Relaxed structures from a DFT study of these cases:
- an O vacancy with 2 N in place of 2 O beside it near the interface of amorphous HfO2 on amorphous SiO2
- an O vacancy near the interface of amorphous HfO2 on amorphous SiO2

They can include metastable forms and reference structures, such as a clean host or a free molecule. Learned potentials proposed many of the starting structures, and made any amorphous part.

A periodic cell (Hf40N2O147Si35, charge +6), relaxed in r2SCAN:
224
Lattice="11 0 0 0 11 0 0 0 24.3671" pbc="T T T"
Si 7.887 2.436 0.181
Hf 3.185 10.754 0.21
O 6.971 3.85 0.258
O 0.707 8.674 0.359
O 1.143 3.298 0.488
O 6.912 1.321 0.899
Hf 10.616 4.735 0.935
Hf 4.27 7.584 0.88
O 9.233 2.892 1.002
O 8.806 5.851 0.956
Hf 10.708 10.303 1.099
O 6.168 8.141 1.195
O 1.479 0.296 1.303
O 8.954 8.753 1.277
Hf 7.18 10.114 1.403
O 9.041 0.237 1.871
O 3.84 0.884 1.883
O 3.283 9.242 1.877
Hf 2.176 2.216 1.965
O 0.578 5.967 2.205
Hf 7.736 4.912 2.401
O 4.062 3.334 2.457
O 3.35 6.68 2.488
Hf 5.595 1.979 2.571
O 0.147 9.164 2.824
O 5.769 10.843 2.849
O 0.262 1.791 2.945
O 7.366 2.983 2.934
Hf 9.236 1.965 3.003
O 9.663 4.258 3.019
Hf 1.615 7.747 3.13
O 5.876 5.244 3.316
Hf 9.312 8.318 3.311
O 7.554 9.265 3.265
O 1.701 3.736 3.437
Hf 3.645 10.485 3.46
O 8.164 6.549 3.618
Hf 3.744 5.027 3.651
Hf 0.142 5.159 4.136
O 2.736 1.187 4.21
O 8.226 0.667 4.302
O 10.895 7.215 4.296
O 2.667 8.84 4.466
O 5.471 1.74 4.558
O 2.018 6.013 4.714
Hf 6.684 10.286 4.755
Hf 1.042 2.142 4.851
Hf 6.521 6.472 4.928
O 9.892 2.453 5.126
O 4.685 10.217 5.122
O 4.497 6.451 5.172
O 0.202 0.294 5.323
O 9.283 9.061 5.263
O 6.235 8.354 5.43
O 3.574 3.913 5.497
O 9.83 5.532 5.803
O 0.77 3.96 5.885
Hf 9.195 0.599 6.042
Hf 4.186 2.018 5.99
Hf 4.197 8.354 6.043
Hf 10.155 7.579 6.284
Hf 2.372 5.173 6.605
O 7.154 5.83 6.624
O 7.339 10.885 6.654
O 2.092 1.636 6.767
Hf 9.744 3.734 6.778
Hf 1.161 10.429 6.83
O 3.007 9.76 7.005
O 0.771 8.413 7.125
O 8.438 2.144 7.22
O 4.834 0.659 7.377
O 5.495 2.978 7.381
O 3.137 6.914 7.427
O 10.268 10.753 7.66
O 8.996 7.734 7.813
O 5.055 8.712 7.944
O 0.792 5.806 8.014
Hf 6.716 1.232 8.075
O 2.958 3.827 8.237
O 0.002 3.159 8.286
O 8.938 4.697 8.39
Hf 7.774 6.372 8.433
O 1.665 0.083 8.727
Hf 3.828 10.492 8.699
Hf 1.687 2.166 8.821
Hf 1.738 7.5 8.843
Hf 4.85 3.94 9.009
O 5.759 5.7 9.021
O 8.27 0.247 9.417
Hf 4.889 7.555 9.531
Hf 10.637 4.867 9.55
O 6.964 7.958 9.608
Hf 10.303 10.662 9.612
O 5.734 10.918 9.626
O 6.484 2.779 9.69
O 0.38 8.847 9.744
O 3.182 8.758 9.694
O 3.519 1.48 9.808
O 3.333 6.194 10.089
O 9.246 6.361 10.201
Hf 7.207 9.774 10.327
O 0.16 1.276 10.403
O 1.232 3.702 10.554
O 0.866 6.33 10.589
O 9.185 9.395 10.929
O 9.571 3.75 10.956
Hf 10.34 7.742 11.026
O 4.026 3.783 11.12
Hf 7.65 3.248 11.18
Hf 2.44 5.085 11.396
O 5.385 8.678 11.368
Hf 4.142 1.768 11.639
Hf 10.912 2.535 11.973
O 6.707 4.718 12.035
O 8.749 1.817 12.277
O 6.274 1.914 12.287
O 2.339 1.879 12.5
O 7.399 10.48 12.51
O 4.329 10.892 12.453
Si 4.726 9.386 12.642
N 8.342 6.822 12.817
O 4.762 6.235 12.94
O 10.87 7.552 12.922
Si 7.492 1.111 12.995
N 7.982 7.843 13.006
O 0.485 4.104 13.222
Si 5.894 5.102 13.36
O 2.233 6.268 13.361
O 3.442 8.516 13.375
O 0.093 1.454 13.635
O 1.724 10.492 13.593
Si 1.649 1.117 13.802
Si 7.293 9.41 13.751
Si 3.665 6.894 13.917
O 5.764 9.078 13.91
Si 0.791 6.969 14.068
O 5.093 3.941 14.155
O 6.949 5.736 14.423
O 9.152 4.236 14.467
Si 2.372 9.383 14.504
O 7.492 1.011 14.58
Si 10.779 4.36 14.68
O 1.431 8.171 14.933
O 0.133 5.915 15.034
O 8.258 9.598 14.963
O 2.466 1.535 15.101
Si 7.96 4.847 15.395
O 3.987 6.916 15.448
O 3.32 9.882 15.643
Si 8.088 0.061 15.782
Si 5.392 3.658 15.782
O 0.182 3.541 15.994
O 7.003 3.669 15.958
O 4.777 2.226 16.099
O 9.509 0.498 16.279
Si 3.248 1.883 16.489
O 8.558 5.839 16.48
O 4.661 4.78 16.665
O 6.965 10.893 16.864
Si 4.444 6.348 16.961
O 2.498 3.142 17.161
O 0.647 1.349 17.342
Si 0.906 2.962 17.336
Si 3.417 10.098 17.268
O 5.849 6.964 17.409
O 3.283 0.663 17.52
Si 10.229 0.696 17.727
O 4.869 9.581 17.666
O 3.311 6.747 18.012
O 2.323 9.2 18.001
Si 8.927 5.736 18.061
Si 6.285 10.168 18.14
O 10.312 6.499 18.308
O 8.874 4.195 18.48
O 10.253 10.316 18.524
O 9.416 1.733 18.649
O 7.122 8.886 18.626
O 0.347 3.536 18.735
Si 6.598 7.363 18.808
O 7.862 6.438 19
Si 2.649 7.919 18.954
O 6.145 0.256 19.291
Si 9.839 3.178 19.256
O 1.316 7.375 19.571
Si 10.759 7.123 19.735
O 5.74 7.076 20.122
Si 9.878 10.06 20.095
O 3.579 8.42 20.184
O 9.976 8.462 20.213
O 8.425 10.634 20.51
Si 7.061 0.504 20.597
O 7.287 2.096 20.679
O 9.646 3.165 20.86
O 10.535 6.042 20.926
O 10.967 10.858 21.007
Si 4.602 7.591 21.132
Si 8.244 2.952 21.646
O 3.825 6.323 21.756
O 6.204 0.037 21.881
O 7.635 4.381 22.085
O 5.316 8.556 22.239
Si 10.703 6.581 22.442
O 1.018 7.586 22.373
Si 0.427 0.333 22.471
O 0.969 1.872 22.484
O 2.514 4.114 22.706
O 5.091 4.231 22.782
Si 3.757 5.16 22.891
O 9.4 7.407 22.9
Si 6.008 9.852 22.926
O 1.732 10.313 22.89
O 8.335 2.104 23.042
Si 6.549 4.719 23.234
Si 1.909 2.806 23.424
Si 1.578 8.673 23.388
O 10.938 5.4 23.521
O 10.376 0.03 23.634
O 6.583 6.261 23.631
O 7.409 9.471 23.683
O 3.145 8.612 23.826
O 2.993 1.815 24.133
Hf 8.026 7.506 24.231
O 5.154 10.393 24.219
O 3.769 5.91 24.321

A periodic cell (Hf40N2O147Si35, charge +4, net moment 2 μB), relaxed in r2SCAN:
224
Lattice="11 0 0 0 11 0 0 0 24.3671" pbc="T T T"
Si 7.91 2.409 0.178
O 6.999 3.825 0.227
Hf 3.224 10.741 0.236
O 0.715 8.667 0.367
O 1.162 3.285 0.517
O 6.935 1.303 0.901
Hf 4.275 7.562 0.911
O 9.249 2.856 1.009
Hf 10.614 4.702 0.956
O 8.798 5.834 0.974
Hf 10.731 10.285 1.141
O 6.178 8.104 1.169
O 1.504 0.265 1.323
O 8.965 8.729 1.288
Hf 7.198 10.106 1.423
O 9.039 0.194 1.893
O 3.871 0.865 1.893
O 3.354 9.247 1.879
Hf 2.184 2.178 2.02
O 0.557 5.931 2.22
Hf 7.724 4.904 2.426
O 4.045 3.315 2.472
O 3.326 6.659 2.497
Hf 5.588 1.964 2.611
O 0.15 9.117 2.841
O 7.36 2.97 2.945
O 5.802 10.839 2.873
O 0.236 1.755 2.951
Hf 9.222 1.934 3.029
O 9.646 4.23 3.023
Hf 1.602 7.691 3.199
O 5.855 5.214 3.328
Hf 9.303 8.278 3.321
O 7.527 9.193 3.258
O 1.68 3.707 3.455
Hf 3.65 10.467 3.487
O 8.145 6.512 3.65
Hf 3.715 5.002 3.684
O 2.668 1.152 4.133
Hf 0.111 5.118 4.166
O 8.204 0.624 4.311
O 10.854 7.174 4.317
O 2.651 8.833 4.469
O 5.389 1.752 4.574
O 1.984 6.006 4.71
Hf 6.702 10.199 4.785
Hf 1.025 2.105 4.883
Hf 6.495 6.409 4.978
O 9.864 2.411 5.12
O 4.71 10.147 5.117
O 4.468 6.445 5.172
O 9.276 9.055 5.239
O 0.196 0.267 5.36
O 3.543 3.928 5.512
O 6.251 8.29 5.504
O 9.781 5.495 5.804
O 0.733 3.939 5.882
Hf 9.176 0.546 6.065
Hf 4.186 2.058 6.08
Hf 4.187 8.322 6.102
Hf 10.111 7.546 6.303
O 7.054 5.676 6.646
Hf 2.319 5.171 6.657
O 7.332 10.821 6.669
O 2.113 1.642 6.755
Hf 9.677 3.686 6.782
Hf 1.134 10.373 6.87
O 3 9.774 6.982
O 0.721 8.382 7.149
O 8.412 2.075 7.229
O 4.843 0.616 7.381
O 5.459 2.963 7.419
O 3.062 6.899 7.451
O 8.765 7.71 7.644
O 10.227 10.698 7.675
O 0.722 5.781 7.997
O 5.002 8.668 7.982
Hf 6.713 1.133 8.146
O 2.914 3.83 8.237
O 10.96 3.098 8.25
O 8.838 4.599 8.369
Hf 7.696 6.326 8.458
O 1.658 0.083 8.729
Hf 3.82 10.473 8.715
Hf 1.649 2.15 8.851
O 5.655 5.677 9.044
Hf 1.652 7.456 8.958
Hf 4.795 3.905 9.058
O 8.206 0.186 9.442
Hf 10.564 4.828 9.518
Hf 4.809 7.538 9.61
Hf 10.245 10.605 9.641
O 5.717 10.857 9.64
O 6.43 2.743 9.727
O 6.884 7.891 9.653
O 3.09 8.761 9.653
O 3.525 1.517 9.793
O 0.28 8.777 9.757
O 9.265 6.36 9.964
O 3.21 6.237 10.188
O 0.121 1.232 10.426
O 1.186 3.636 10.519
Hf 7.172 9.674 10.464
O 0.755 6.227 10.624
O 9.172 9.418 10.921
O 9.533 3.758 10.973
O 3.947 3.818 11.137
Hf 7.605 3.249 11.21
Hf 10.198 7.67 11.153
O 5.208 8.772 11.336
Hf 2.301 5.047 11.472
Hf 4.122 1.803 11.651
Hf 10.86 2.514 11.955
O 6.713 4.766 12.002
O 8.707 1.809 12.269
O 6.23 1.963 12.342
O 2.296 1.898 12.489
N 8.624 7.21 12.518
O 7.298 10.524 12.51
O 4.21 10.958 12.453
N 7.587 7.89 12.641
Si 4.671 9.469 12.672
O 0.32 7.807 12.789
O 4.868 6.4 12.936
Si 7.447 1.095 13.013
O 0.554 4.171 13.111
Si 5.998 5.272 13.343
O 3.386 8.575 13.4
O 2.333 6.246 13.452
Si 7.263 9.207 13.621
O 0.086 1.567 13.695
O 1.65 10.541 13.691
Si 1.635 1.171 13.824
Si 3.743 6.968 13.921
O 5.68 9.234 13.928
Si 0.894 7.065 14.042
O 5.143 4.126 14.146
O 9.202 4.215 14.412
O 7.068 5.83 14.411
Si 2.349 9.417 14.55
O 7.536 1.075 14.597
Si 10.817 4.434 14.569
O 0.053 6.016 14.859
O 8.189 9.569 14.861
O 2.515 1.613 15.079
O 1.483 8.175 15.062
Si 8.038 4.898 15.338
O 4.081 7.004 15.454
Si 5.443 3.766 15.742
O 3.311 9.948 15.668
Si 8.074 10.982 15.69
O 0.293 3.681 15.905
O 7.05 3.752 15.932
O 4.815 2.329 16.049
O 9.512 0.349 16.24
Si 3.303 1.956 16.462
O 8.679 5.815 16.471
O 4.698 4.842 16.683
O 6.982 10.879 16.83
Si 4.497 6.415 16.95
O 0.618 1.402 17.198
Si 0.919 3.007 17.248
O 2.519 3.179 17.162
Si 3.44 10.164 17.278
O 5.906 7.004 17.424
O 3.346 0.739 17.506
Si 10.236 0.694 17.64
O 4.878 9.608 17.683
O 3.357 6.827 17.995
Si 8.986 5.744 18.055
O 2.354 9.29 18.063
Si 6.309 10.194 18.113
O 10.393 6.466 18.326
O 9.398 1.743 18.538
O 8.854 4.224 18.54
O 10.371 10.374 18.534
O 0.331 3.534 18.658
O 7.132 8.929 18.668
Si 6.649 7.394 18.818
O 7.949 6.515 18.975
Si 2.696 7.974 18.961
Si 9.838 3.155 19.204
O 6.182 0.293 19.26
O 1.372 7.406 19.586
Si 10.816 7.13 19.74
O 5.799 7.057 20.133
Si 9.944 10.084 20.078
O 3.64 8.426 20.201
O 10.027 8.48 20.184
O 8.483 10.659 20.471
Si 7.1 0.496 20.567
O 7.307 2.087 20.686
O 9.692 3.087 20.82
O 10.578 6.057 20.938
O 0.005 10.856 21.042
Si 4.652 7.573 21.136
Si 8.3 2.918 21.636
O 3.861 6.306 21.754
O 6.255 10.993 21.846
O 7.702 4.356 22.065
O 5.355 8.531 22.253
O 1.051 7.573 22.397
Si 0.456 0.327 22.508
O 0.994 1.868 22.517
Si 10.729 6.576 22.464
O 2.555 4.098 22.734
O 5.14 4.216 22.743
Si 3.806 5.141 22.891
O 9.429 7.41 22.912
Si 6.045 9.838 22.922
O 1.763 10.304 22.912
O 8.379 2.081 23.039
Si 6.601 4.695 23.202
Si 1.601 8.667 23.41
Si 1.937 2.797 23.463
O 10.941 5.385 23.538
O 6.639 6.239 23.577
O 10.407 0.023 23.67
O 7.438 9.464 23.694
O 3.166 8.59 23.846
O 3.019 1.798 24.155
Hf 8.04 7.492 24.239
O 5.181 10.402 24.193
O 3.836 5.885 24.322

A periodic cell (Hf40N2O147Si35, charge +6), relaxed in HSE06:
224
Lattice="11 0 0 0 11 0 0 0 24.3671" pbc="T T T"
Si 7.88 2.44 0.184
Hf 3.184 10.756 0.209
O 6.964 3.849 0.259
O 0.699 8.688 0.339
O 1.136 3.3 0.484
O 6.911 1.325 0.902
Hf 10.612 4.741 0.926
Hf 4.268 7.591 0.873
O 9.223 2.902 1.001
O 8.804 5.855 0.96
Hf 10.713 10.305 1.095
O 6.165 8.149 1.183
O 1.486 0.292 1.309
O 8.945 8.759 1.269
Hf 7.183 10.114 1.4
O 9.045 0.24 1.864
O 3.843 0.888 1.882
O 3.3 9.25 1.865
Hf 2.179 2.217 1.961
O 0.58 5.957 2.204
Hf 7.738 4.907 2.398
O 4.062 3.336 2.46
O 3.348 6.683 2.48
Hf 5.592 1.98 2.572
O 0.145 9.142 2.808
O 5.773 10.848 2.847
O 0.261 1.791 2.942
O 7.366 2.981 2.932
Hf 9.235 1.964 2.997
O 9.664 4.255 3.011
Hf 1.615 7.734 3.136
O 5.884 5.244 3.318
Hf 9.309 8.312 3.304
O 7.556 9.268 3.258
O 1.701 3.727 3.438
Hf 3.647 10.487 3.453
Hf 3.749 5.032 3.65
O 8.163 6.545 3.613
Hf 0.149 5.148 4.126
O 2.734 1.184 4.204
O 8.234 0.665 4.299
O 10.896 7.205 4.287
O 2.671 8.843 4.451
O 5.462 1.738 4.556
O 2.021 6.006 4.709
Hf 6.684 10.288 4.747
Hf 1.041 2.134 4.842
Hf 6.526 6.479 4.922
O 9.895 2.45 5.125
O 4.686 10.21 5.11
O 4.506 6.459 5.152
O 0.201 0.294 5.323
O 9.278 9.034 5.253
O 6.231 8.359 5.42
O 3.583 3.919 5.497
O 9.842 5.523 5.795
O 0.773 3.951 5.877
Hf 9.197 0.605 6.041
Hf 4.189 2.025 5.994
Hf 4.198 8.354 6.03
Hf 10.158 7.567 6.275
Hf 2.366 5.158 6.606
O 7.163 5.854 6.622
O 7.342 10.898 6.643
O 2.097 1.632 6.762
Hf 9.755 3.731 6.777
Hf 1.166 10.433 6.826
O 3.005 9.751 7.002
O 0.772 8.414 7.11
O 8.448 2.144 7.221
O 4.836 0.66 7.374
O 5.502 2.97 7.387
O 3.136 6.903 7.404
O 10.277 10.76 7.654
O 9.024 7.724 7.82
O 5.05 8.706 7.937
O 0.802 5.804 8.01
Hf 6.719 1.233 8.072
O 2.968 3.817 8.235
O 0.016 3.163 8.285
O 8.955 4.701 8.381
Hf 7.791 6.374 8.43
O 1.669 0.081 8.718
Hf 3.84 10.48 8.688
Hf 1.695 2.159 8.822
Hf 1.745 7.507 8.812
Hf 4.861 3.944 9.01
O 5.78 5.697 9.025
O 8.279 0.238 9.41
Hf 10.644 4.862 9.55
Hf 4.9 7.551 9.526
O 6.97 7.961 9.594
Hf 10.314 10.661 9.603
O 5.747 10.907 9.61
O 6.487 2.782 9.697
O 3.192 8.743 9.684
O 0.392 8.85 9.732
O 3.517 1.458 9.811
O 3.359 6.179 10.071
O 9.265 6.352 10.202
Hf 7.221 9.771 10.316
O 0.166 1.274 10.399
O 1.232 3.703 10.566
O 0.886 6.332 10.57
O 9.569 3.737 10.948
O 9.197 9.388 10.913
Hf 10.358 7.74 11.007
O 4.028 3.768 11.103
Hf 7.649 3.248 11.192
Hf 2.457 5.09 11.374
O 5.396 8.665 11.369
Hf 4.146 1.754 11.635
Hf 10.914 2.533 11.975
O 6.705 4.701 12.068
O 8.747 1.824 12.294
O 6.279 1.896 12.283
O 4.34 10.876 12.437
O 2.36 1.875 12.515
O 7.423 10.473 12.51
Si 4.739 9.375 12.639
N 8.355 6.83 12.846
O 10.885 7.558 12.902
Si 7.495 1.103 12.996
O 4.755 6.213 12.959
N 7.994 7.836 13.057
O 0.455 4.087 13.242
O 2.232 6.265 13.35
Si 5.89 5.088 13.388
O 3.461 8.508 13.387
O 0.106 1.427 13.616
O 1.752 10.486 13.596
Si 1.66 1.108 13.803
Si 7.3 9.432 13.768
Si 3.658 6.883 13.925
O 5.777 9.088 13.907
Si 0.793 6.971 14.051
O 5.091 3.928 14.18
O 6.936 5.726 14.449
O 9.137 4.236 14.498
Si 2.386 9.375 14.508
O 7.477 0.985 14.577
Si 10.762 4.369 14.694
O 1.44 8.164 14.918
O 0.118 5.928 15.014
O 8.267 9.6 14.977
O 2.454 1.532 15.112
Si 7.944 4.842 15.421
O 3.968 6.895 15.455
O 3.314 9.871 15.661
Si 8.079 0.058 15.793
Si 5.383 3.651 15.805
O 0.181 3.575 16.013
O 6.991 3.662 15.983
O 4.759 2.224 16.122
O 9.488 0.514 16.295
Si 3.228 1.883 16.501
O 8.542 5.838 16.498
O 4.657 4.776 16.685
O 6.944 10.88 16.855
Si 4.431 6.342 16.969
O 2.488 3.146 17.171
O 0.63 1.373 17.337
Si 0.897 2.981 17.348
Si 3.398 10.099 17.284
O 5.829 6.973 17.408
O 3.25 0.661 17.529
Si 10.221 0.718 17.734
O 4.85 9.597 17.691
O 3.3 6.744 18.016
O 2.311 9.194 18.012
Si 8.913 5.747 18.076
Si 6.272 10.174 18.143
O 10.289 6.521 18.316
O 8.873 4.211 18.505
O 10.259 10.34 18.529
O 7.103 8.89 18.625
O 9.413 1.753 18.656
O 0.343 3.546 18.749
Si 6.579 7.37 18.805
O 7.839 6.445 19.003
Si 2.64 7.911 18.959
O 6.157 0.273 19.281
Si 9.837 3.19 19.271
O 1.309 7.358 19.565
Si 10.752 7.135 19.74
O 5.725 7.084 20.117
Si 9.884 10.077 20.097
O 3.563 8.412 20.191
O 9.989 8.482 20.212
O 8.428 10.642 20.503
Si 7.063 0.505 20.592
O 7.284 2.094 20.689
O 9.638 3.168 20.871
O 10.522 6.059 20.929
O 10.967 10.874 21.011
Si 4.593 7.588 21.132
Si 8.237 2.952 21.654
O 3.827 6.315 21.752
O 6.201 0.019 21.861
O 7.625 4.377 22.087
O 5.306 8.551 22.238
Si 10.7 6.595 22.443
O 1.013 7.598 22.366
Si 0.438 0.343 22.47
O 0.986 1.877 22.477
O 2.519 4.115 22.712
O 5.088 4.231 22.786
Si 3.759 5.161 22.891
O 9.398 7.417 22.901
Si 6.001 9.847 22.917
O 1.738 10.319 22.881
O 8.328 2.109 23.048
Si 6.544 4.716 23.236
Si 1.909 2.811 23.427
Si 1.574 8.684 23.377
O 10.937 5.417 23.52
O 10.395 0.048 23.635
O 6.587 6.254 23.635
O 7.398 9.468 23.677
O 3.135 8.618 23.826
O 2.984 1.823 24.149
Hf 8.021 7.509 24.226
O 5.146 10.401 24.197
O 3.773 5.918 24.313

A periodic cell (Hf40N2O147Si35, charge +5, net moment 1 μB), relaxed in HSE06:
224
Lattice="11 0 0 0 11 0 0 0 24.3671" pbc="T T T"
Si 7.892 2.43 0.182
O 6.979 3.84 0.245
Hf 3.204 10.75 0.222
O 0.705 8.684 0.345
O 1.145 3.297 0.499
O 6.925 1.318 0.902
Hf 10.609 4.726 0.935
Hf 4.27 7.579 0.889
O 9.231 2.886 1.006
O 8.798 5.85 0.971
Hf 10.724 10.295 1.116
O 6.168 8.134 1.171
O 1.499 0.275 1.325
O 8.949 8.748 1.275
Hf 7.192 10.113 1.409
O 9.045 0.219 1.875
O 3.859 0.88 1.886
O 3.338 9.254 1.865
Hf 2.183 2.198 1.989
O 0.569 5.939 2.212
Hf 7.729 4.905 2.411
O 4.051 3.327 2.468
O 3.333 6.673 2.487
Hf 5.588 1.975 2.594
O 0.143 9.118 2.817
O 0.247 1.78 2.945
O 7.361 2.976 2.938
O 5.79 10.849 2.86
Hf 9.226 1.95 3.008
O 9.651 4.245 3.014
Hf 1.604 7.705 3.171
O 5.868 5.228 3.326
Hf 9.302 8.289 3.309
O 7.54 9.23 3.255
O 1.692 3.717 3.449
Hf 3.645 10.479 3.464
O 8.147 6.526 3.632
Hf 3.728 5.018 3.668
Hf 0.131 5.126 4.141
O 2.694 1.169 4.16
O 8.218 0.642 4.3
O 10.872 7.183 4.297
O 2.654 8.841 4.454
O 5.413 1.749 4.566
O 1.999 6.003 4.712
Hf 6.69 10.241 4.761
Hf 1.03 2.114 4.857
Hf 6.506 6.445 4.95
O 9.877 2.431 5.117
O 4.696 10.171 5.103
O 4.484 6.458 5.154
O 9.275 9.028 5.242
O 0.192 0.281 5.336
O 3.563 3.93 5.51
O 6.235 8.325 5.462
O 9.817 5.505 5.796
O 0.751 3.939 5.878
Hf 9.181 0.58 6.048
Hf 4.186 2.047 6.045
Hf 4.186 8.339 6.06
Hf 10.136 7.549 6.287
Hf 2.334 5.155 6.636
O 7.099 5.772 6.639
O 7.332 10.867 6.646
O 2.105 1.629 6.76
Hf 9.72 3.707 6.775
Hf 1.143 10.391 6.833
O 3 9.77 6.981
O 0.75 8.388 7.131
O 8.43 2.112 7.219
O 4.839 0.638 7.377
O 5.48 2.963 7.408
O 3.092 6.891 7.429
O 10.242 10.711 7.645
O 8.913 7.704 7.748
O 0.76 5.778 8.017
O 5.012 8.687 7.957
Hf 6.717 1.184 8.105
O 2.941 3.81 8.238
O 10.984 3.123 8.269
O 8.902 4.656 8.362
Hf 7.739 6.348 8.448
O 1.626 0.063 8.715
Hf 3.826 10.468 8.691
Hf 1.663 2.143 8.839
Hf 1.697 7.46 8.895
Hf 4.826 3.924 9.038
O 5.712 5.69 9.048
O 8.241 0.219 9.413
Hf 10.587 4.832 9.544
Hf 4.85 7.546 9.566
O 6.923 7.941 9.605
Hf 10.295 10.629 9.6
O 5.732 10.878 9.618
O 6.448 2.76 9.718
O 3.136 8.749 9.667
O 3.5 1.448 9.807
O 0.319 8.772 9.753
O 3.263 6.206 10.129
O 9.225 6.324 10.112
O 0.148 1.247 10.412
Hf 7.2 9.732 10.378
O 1.198 3.659 10.541
O 0.792 6.269 10.609
O 9.199 9.424 10.878
O 9.539 3.717 10.956
O 3.975 3.772 11.107
Hf 10.241 7.701 11.07
Hf 7.618 3.222 11.215
O 5.315 8.705 11.347
Hf 2.365 5.058 11.418
Hf 4.138 1.752 11.639
Hf 10.88 2.506 11.97
O 6.707 4.706 12.054
O 8.728 1.787 12.283
O 6.262 1.891 12.303
O 2.348 1.87 12.511
O 7.377 10.46 12.524
O 4.314 10.9 12.465
N 7.964 7.929 12.716
Si 4.736 9.401 12.664
O 0.123 7.758 12.838
O 4.809 6.291 12.946
N 8.671 7.021 12.905
Si 7.475 1.063 13.007
O 0.498 4.123 13.165
Si 5.935 5.165 13.378
O 2.277 6.268 13.38
O 3.443 8.541 13.403
O 0.111 1.484 13.659
Si 7.332 9.251 13.696
O 1.724 10.51 13.66
Si 1.661 1.135 13.824
Si 3.7 6.919 13.92
O 5.765 9.077 13.902
Si 0.848 7.044 14.035
O 5.108 4.022 14.182
O 6.991 5.79 14.425
O 9.167 4.231 14.454
Si 2.395 9.396 14.543
O 7.503 1.039 14.588
Si 10.786 4.416 14.618
O 0.077 5.989 14.904
O 8.236 9.589 14.935
O 1.489 8.167 14.999
O 2.494 1.577 15.105
Si 7.989 4.888 15.371
O 4.015 6.923 15.451
Si 8.057 0.023 15.744
O 3.336 9.906 15.682
Si 5.415 3.711 15.793
O 0.246 3.656 15.949
O 7.023 3.724 15.956
O 4.789 2.282 16.113
O 9.47 0.445 16.287
Si 3.264 1.926 16.495
O 8.608 5.842 16.478
O 4.684 4.809 16.707
O 6.923 10.876 16.823
Si 4.46 6.379 16.961
O 2.499 3.171 17.171
O 0.606 1.409 17.253
Si 0.901 3.011 17.29
Si 3.411 10.137 17.3
O 5.857 7.009 17.405
O 3.28 0.705 17.528
Si 10.22 0.722 17.692
O 4.847 9.613 17.735
O 3.326 6.793 18.004
O 2.319 9.244 18.043
Si 8.94 5.756 18.059
Si 6.285 10.193 18.13
O 10.328 6.506 18.321
O 8.859 4.228 18.515
O 10.325 10.373 18.536
O 9.406 1.76 18.612
O 7.118 8.92 18.638
O 0.331 3.556 18.696
Si 6.606 7.396 18.799
O 7.878 6.484 18.979
Si 2.66 7.943 18.961
Si 9.835 3.19 19.238
O 6.19 0.301 19.265
O 1.337 7.369 19.569
Si 10.779 7.138 19.738
O 5.751 7.088 20.11
Si 9.923 10.091 20.088
O 3.583 8.418 20.204
O 10.017 8.492 20.196
O 8.464 10.655 20.49
Si 7.093 0.506 20.579
O 7.301 2.095 20.695
O 9.662 3.15 20.846
O 10.543 6.068 20.934
O 10.991 10.872 21.03
Si 4.617 7.585 21.129
Si 8.27 2.946 21.648
O 3.852 6.308 21.749
O 6.232 0.003 21.843
O 7.658 4.373 22.08
O 5.327 8.543 22.241
O 1.028 7.593 22.379
Si 0.454 0.342 22.49
O 0.998 1.877 22.495
Si 10.71 6.595 22.452
O 2.539 4.109 22.726
O 5.112 4.223 22.769
Si 3.784 5.153 22.89
O 9.41 7.419 22.906
Si 6.02 9.845 22.912
O 1.754 10.316 22.896
O 8.357 2.107 23.046
Si 6.569 4.707 23.223
Si 1.923 2.81 23.448
Si 1.587 8.681 23.389
O 10.936 5.412 23.527
O 6.61 6.245 23.614
O 10.411 0.046 23.655
O 7.411 9.468 23.683
O 3.147 8.607 23.837
O 2.994 1.817 24.165
Hf 8.026 7.504 24.229
O 5.159 10.411 24.18
O 3.803 5.906 24.313
